Calculations on Sb on the Ge site (Sb(Ge)) in Ta2V2GeSi [#99] (substitution level 1/4) with r2SCAN yield a cell length a of 3.592 Å, a c-axis lattice parameter of 7.054 Å, an average distance from the dopant site to its 9 nearest neighbors of 2.714 Å and a lattice volume change on a per-atom basis of 2.297 %.
Calculations on InGaAl2O6 [R-3] with r2SCAN yield a cell length a of 5.081 Å and a c-axis lattice parameter of 14.09 Å.
With r2SCAN, we obtain for Mg substituting for Zn in ScCo2ZnGe2 [P-3m1] (1 in 6) a cell length a of 3.983 Å, a c-axis lattice parameter of 6.277 Å, an average distance from the dopant site to its 14 nearest neighbors of 2.705 Å and a lattice volume change on a per-atom basis of 0.600 %.
Calculations on Cd substituting for Ir (12-fold site) in Ir3Si [I4/mcm] (4.17% Cd) with r2SCAN yield a cell length a of 5.279 Å, a c-axis lattice parameter of 7.961 Å, an average distance from the dopant site to its 12 nearest neighbors of 2.779 Å and a lattice volume change on a per-atom basis of 1.134 %.